Compound & Symmetry & Case & Method & Remark & Result & measured \\
\hline
bixbyite In2O3 & Ia-3 & neutral In vacancy (site 2 of 2), 40-atom cell, In-rich & DFT (LDA) & doubtful: it includes the strain energy of another functional's geometry & formation energy 9.35 eV & - \\
2H-WS2 & P63/mmc & sheet, 5 layers & r2SCAN+rVV10 & - & cleavage energy 0.40 J/m² & - \\
Cd₃SeTe₂ & P3m1 & phosphorus at the selenium position (site 2 of 2), 1 out of 6 & DFT-r2SCAN & - & substitution energy 2.17 eV & - \\
Zn4Te3Se & P-43m & - & PBE+U & - & mean electron effective mass 0.08 electron masses & - \\
MoSiC₂ & P6₃mc & nitrogen at the carbon position (next to 1 Mo and 3 Si), x_N = 25% & DFT-PBEsol & - & density of states within about 0.4 eV of the Fermi level 0.492 states/eV per atom & - \\
W₂SSe₃ & P1̄ & neutral sulfur vacancy, 24-atom cell, chemical potentials of the pure elements & DFT-r2SCAN & doubtful: it includes the strain energy of another functional's geometry & formation energy 3.44 eV & - \\
Al₃As₂Sb & P3m1 & (112̄0) slab, 8.3-Å-thick slab & r2SCAN+rVV10 & - & theoretical band gap 1.21 eV & - \\
rutile GeO2 & P42/mnm & - & PBE+D3(BJ) & - & theoretical band gap 1.01 eV & band gap 4.68 eV (rutile) \\
InGaAlP3 & P3m1 & Sn substituting for Ga, 1 in 4 & WC & - & theoretical gap between filled and empty levels 0.000 eV & - \\
Hg₃Cd₂ZnS₃Te₃ & Cm & neutral tellurium antisite on the mercury site (site 2 of 2), 36-atom supercell & DFT-r2SCAN & - & mean outward shift of the defect site's first shell of neighbours 0.112 Å; largest shift of a host atom 0.236 Å & - \\
Mg5S4Te & R-3m & neutral Cu interstitial, 30-atom cell, from the pure elements & DFT-PBEsol & - & formation energy 1.81 eV & - \\
Zn₄Mg₄Te₅Se₃ & Pm & - & DFT-PBE & - & hole mass (harmonic mean over directions) 0.393 m_e; energy of mixing from MgZnSe2 and MgZnTe2 in the P3m1 structure 31.13 meV/atom & - \\